N_O–V_O in monoclinic HfO2 (P2_1/c, no. 14) was studied in HSE06 (remark: at or just beyond a band edge in HSE06), where its trap level E_t − E_v (2−/3−) equals 5.81 eV and its trap depth E_c − E_t (2−/3−) equals -0.13 eV.

The V_F defect in cubic perovskite MgKF3 was studied in DD-RSH-CAM, where its trap level E_t − E_v (+/0) equals 10.15 eV, its trap depth E_c − E_t (+/0) equals 3.88 eV, its trap level E_t − E_v (0/−) equals 11.74 eV and its trap depth E_c − E_t (0/−) equals 2.30 eV.

Cl_O–Si_Ga in beta-Ga2O3 was studied in HSE06 (remark: at or just beyond a band edge in HSE06), where its trap level E_t − E_v (2+/0) equals 4.39 eV and its trap depth E_c − E_t (2+/0) equals -0.21 eV.

Within HSE06, the V_Ti defect in TiBaO3 (C222_1, no. 20) (on the 8c site with fractional coordinates (0.02, 0.33, 0.85)) is found to have a trap level E_t − E_v (2+/+) of 0.60 eV, a trap depth E_c − E_t (2+/+) of 3.00 eV, a trap level E_t − E_v (+/0) of 0.63 eV, a trap depth E_c − E_t (+/0) of 2.97 eV, a trap level E_t − E_v (0/2−) of 1.15 eV and a trap depth E_c − E_t (0/2−) of 2.46 eV.

Within r2SCAN+rVV10 with HSE06 band edges, the F_Se defect in AlGaSr2Se5 (Cmc2_1, no. 36) (crystallographic site 4a located at 0, 0.28, 0.02) is found to have a trap level E_t − E_v (+/0) of 2.24 eV and a trap depth E_c − E_t (+/0) of 0.03 eV.

Within HSE06, the Al_Si defect in Si2ON2 (Cmc2_1, no. 36) (remark: further charges may be stable) is found to have a trap level E_t − E_v (0/−) of 0.75 eV and a trap depth E_c − E_t (0/−) of 5.83 eV.

The Li_Be defect in Be2GeSiP4 (I-4, no. 82) (on the 2c site with fractional coordinates (0, 0.5, 0.25)) was studied in r2SCAN with HSE06 band edges, where its trap level E_t − E_v (0/−) equals 0.06 eV and its trap depth E_c − E_t (0/−) equals 1.52 eV.

F on Se's site in BaB2Se4 (Cccm) (site 8l at 0.25 0.89 0) was studied in HSE06, where its trap level E_t − E_v (+/0) equals 2.09 eV and its trap depth E_c − E_t (+/0) equals 0.45 eV.

Interstitial Se in Zn4SeS3 (R3m) was studied in HSE06, where its trap level E_t − E_v (2+/+) equals 0.25 eV, its trap depth E_c − E_t (2+/+) equals 2.47 eV, its trap level E_t − E_v (+/0) equals 0.37 eV and its trap depth E_c − E_t (+/0) equals 2.34 eV.

Within DD-RSH-CAM, the V_O defect in Zr3Ca2O8 (C2/m, no. 12) (Wyckoff position 4i (0.4, 0, 0.57)) (remark: further charges may be stable) is found to have a trap level E_t − E_v (2+/+) of 4.62 eV, a trap depth E_c − E_t (2+/+) of 2.40 eV, a trap level E_t − E_v (+/0) of 5.54 eV and a trap depth E_c − E_t (+/0) of 1.47 eV.

The Ni_Zr defect in monoclinic ZrO2 was studied in r2SCAN with HSE06 band edges, where its trap level E_t − E_v (2−/4−) equals 5.14 eV and its trap depth E_c − E_t (2−/4−) equals 0.06 eV.

The Fe_Y defect in Y2TeSe2 (Immm, no. 71) was studied in r2SCAN+rVV10 with HSE06 band edges, where its trap level E_t − E_v (+/0) equals 0.11 eV, its trap depth E_c − E_t (+/0) equals 2.03 eV, its trap level E_t − E_v (0/−) equals 0.97 eV and its trap depth E_c − E_t (0/−) equals 1.17 eV.